Computed values

HfTaSi2 (Pmm2) (at 2.5 GPa) was studied in r2SCAN+SOC, where its D(E) averaged from about 0.4 eV below to about 0.4 eV above EF equals 0.417 states/eV per atom.